Computed values

crystal & symmetry & system & method & remark & result \\
\hline
alpha′-FeCo & - & isolated Ag impurity & r²SCAN & it replaces Fe; with a chemical potential of -0.43 eV for the replaced atom & E$_{sol}$ relative to the pure solute element 1.46 eV \\
tetragonal SrRh$_{2}$Ge$_{2}$ & I4/mmm & isolated As impurity & r²SCAN & it replaces Ge; with a chemical potential of -1.63 eV for the replaced atom & E$_{sol}$ relative to the pure solute element -1.80 eV \\
cubic Co$_{23}$B$_{6}$ & Fm$\bar{3}$m & dilute substitutional tantalum on the cobalt site (Ta$_{\mathrm{Co}}$) & r²SCAN & with a chemical potential of 0.0 eV for the replaced atom & E$_{sol}$ relative to the pure solute element -1.80 eV \\
CrSi2-type niobium digermanide & - & isolated Co impurity & r²SCAN & it replaces Ge; with a chemical potential of -0.07 eV for the replaced atom & E$_{sol}$ relative to the pure solute element 0.83 eV \\
NiB & Cmcm & dilute C solute on B's site & r²SCAN & with a chemical potential of 0.0 eV for the replaced atom & E$_{sol}$ relative to the pure solute element 2.08 eV \\
Ni3B & Pnma & dilute P solute & r²SCAN & it replaces B; with a chemical potential of -0.97 eV for the replaced atom & E$_{sol}$ relative to the pure solute element -1.45 eV \\
tetragonal niobium phosphide & I4$_{1}$md & isolated Fe impurity & r²SCAN & it replaces Nb; with a chemical potential of -2.11 eV for the replaced atom & E$_{sol}$ relative to the pure solute element 0.83 eV \\
tetragonal TiVN$_{2}$ & P4/mmm & dilute substitutional oxygen on the nitrogen site (O$_{\mathrm{N}}$) & r²SCAN & with a chemical potential of -2.14 eV for the replaced atom & E$_{sol}$ relative to the pure solute element -4.11 eV \\
SrMg4Sn2 & P42/mnm & dilute Si solute & r²SCAN & it replaces Sn; with a chemical potential of -0.78 eV for the replaced atom & E$_{sol}$ relative to the pure solute element -0.26 eV \\
hexagonal Ti$_{6}$Si$_{2}$B & P$\bar{6}$2m & isolated Cr impurity & r²SCAN & it replaces Ti; with a chemical potential of -0.11 eV for the replaced atom & E$_{sol}$ relative to the pure solute element 0.47 eV \\
orthorhombic Ca$_{3}$Rh$_{8}$B$_{6}$ & Fmmm & isolated Mn impurity & r²SCAN & it replaces Ca; with a chemical potential of -1.84 eV for the replaced atom & E$_{sol}$ relative to the pure solute element 0.07 eV \\
Sc3GaN & Pm-3m & dilute C solute on N's site & r²SCAN & with a chemical potential of -4.81 eV for the replaced atom & E$_{sol}$ relative to the pure solute element -2.38 eV \\
gamma-titanium aluminide & - & isolated Mg impurity & r²SCAN & it replaces Ti; with a chemical potential of -0.37 eV for the replaced atom & E$_{sol}$ relative to the pure solute element 0.53 eV \\
VNiP & Pnma & dilute Sc solute & r²SCAN & it replaces V; with a chemical potential of -1.41 eV for the replaced atom & E$_{sol}$ relative to the pure solute element -2.30 eV \\
cubic Ce$_{3}$In & Pm$\bar{3}$m & isolated Rh impurity & r²SCAN & it replaces Ce; with a chemical potential of -0.15 eV for the replaced atom & E$_{sol}$ relative to the pure solute element -0.28 eV \\
tau4-FeAl$_{3}$Si$_{2}$ & Pbcn & isolated P impurity & r²SCAN & it replaces Si; with a chemical potential of 0.0 eV for the replaced atom & E$_{sol}$ relative to the pure solute element -0.30 eV \\
cubic Ti$_{7}$NbN$_{8}$ & Fm$\bar{3}$m & isolated Al impurity & r²SCAN & it replaces Nb; with a chemical potential of -1.65 eV for the replaced atom & E$_{sol}$ relative to the pure solute element -1.78 eV \\
tetragonal Ca$_{5}$Zn$_{3}$ & I4/mcm & isolated Sn impurity & r²SCAN & it replaces Zn; with a chemical potential of -0.51 eV for the replaced atom & E$_{sol}$ relative to the pure solute element -2.25 eV \\
hexagonal La$_{10}$Si$_{8}$O$_{3}$ & P6/mmm & isolated Ir impurity & r²SCAN & it replaces Si; with a chemical potential of -1.13 eV for the replaced atom & E$_{sol}$ relative to the pure solute element -1.37 eV \\
monoclinic Co$_{2}$Al$_{9}$ & P2$_{1}$/c & isolated Si impurity & r²SCAN & it replaces Al; with a chemical potential of -0.06 eV for the replaced atom & E$_{sol}$ relative to the pure solute element 0.21 eV \\
YB4 & P4/mbm & dilute Cu solute & r²SCAN & it replaces Y; with a chemical potential of -3.23 eV for the replaced atom & E$_{sol}$ relative to the pure solute element 1.33 eV \\
rhombohedral ScB$_{9}$N & R$\bar{3}$m & isolated Co impurity & r²SCAN & it replaces Sc; with a chemical potential of -3.3 eV for the replaced atom & E$_{sol}$ relative to the pure solute element 0.31 eV \\
monoclinic V$_{5}$Se$_{4}$ & C2/m & isolated Al impurity & r²SCAN & it replaces V; with a chemical potential of 0.0 eV for the replaced atom & E$_{sol}$ relative to the pure solute element 0.78 eV \\
hcp ruthenium & - & isolated Nb impurity & r²SCAN & it replaces Ru & E$_{sol}$ relative to the pure solute element -0.53 eV; solution energy E$_{sol}$ at solute saturation 0.25 eV; volume difference relative to the pure host 4.1 Å³ per solute atom; maximum binding energy between the solute and a neighbouring vacancy 0.21 eV \\
cubic W$_{7}$Mo & Im$\bar{3}$m & isolated Sn impurity & r²SCAN & it replaces W; with a chemical potential of 0.0 eV for the replaced atom & E$_{sol}$ relative to the pure solute element 1.55 eV \\
hexagonal MnPtGa & P63/mmc & dilute Si solute & r²SCAN & it replaces Ga; with a chemical potential of -0.45 eV for the replaced atom & E$_{sol}$ relative to the pure solute element -0.48 eV \\
TaIrTe4 & Pmn21 & dilute Al solute & r2SCAN+rVV10 & it replaces Ta; with a chemical potential of -1.34 eV for the replaced atom & E$_{sol}$ relative to the pure solute element -0.45 eV \\
body-centered cubic molybdenum & - & isolated Rh impurity & r²SCAN & it replaces Mo & E$_{sol}$ relative to the pure solute element 0.60 eV; solution energy E$_{sol}$ at solute saturation 0.99 eV; volume difference relative to the pure host -1.7 Å³ per solute atom; maximum binding energy between the solute and a neighbouring vacancy 0.50 eV \\
orthorhombic dimolybdenum carbide & - & isolated Cu impurity & r²SCAN & it replaces Mo; with a chemical potential of -0.08 eV for the replaced atom & E$_{sol}$ relative to the pure solute element 1.55 eV \\
MoP & P-6m2 & dilute As solute & r²SCAN & it replaces P; with a chemical potential of -1.42 eV for the replaced atom & E$_{sol}$ relative to the pure solute element -0.42 eV \\
In8SbAs7 & F-43m & dilute V solute & r2SCAN+rVV10 & it replaces In; with a chemical potential of -0.4 eV for the replaced atom & E$_{sol}$ relative to the pure solute element 0.23 eV \\
hexagonal Pd$_{2}$Ge & P$\bar{6}$2m & dilute substitutional boron on the germanium site (B$_{\mathrm{Ge}}$) & r²SCAN & with a chemical potential of -1.15 eV for the replaced atom & E$_{sol}$ relative to the pure solute element 0.02 eV \\